DFT-HSE06 gives a (110)-oriented slab of Co4Cu (approx. thickness: 12 Å, orientation: {210} (parent cubic basis), substitution: Ni for outermost Co) an electronic density of states near the Fermi level (within about 0.2 eV) of 0.197 states/eV per atom, a spin polarization near the Fermi level of 29.92 % and a max. atomic spin moment m_s of 2.139 μB.

DFT-HSE06 gives the (110) surface plane of Ag4SnSb (P4/mmm) (slab thickness = 5.2 Å) (remark: doubtful: the average over energy may be far from the value at the Fermi level itself, and can even change the other way) an electronic density of states near the Fermi level (within about 0.2 eV) of 0.331 states/eV per atom.

MS0 predicts that the (100) surface of TaVSi (P4/nmm) (15.8 Å film) has an electronic density of states near the Fermi level (within about 0.2 eV) of 0.592 states/eV per atom.

r²SCAN+SOC predicts that the (100) surface plane of W2B3 (Imm2) (slab thickness = 6.1 Å) has an electronic density of states near the Fermi level (within about 0.2 eV) of 0.270 states/eV per atom.